First-principles data

[TM] PbInAu4Ag2Mg4 (P2/m): density of states within about 0.4 eV of the Fermi energy = 0.287 states/eV per atom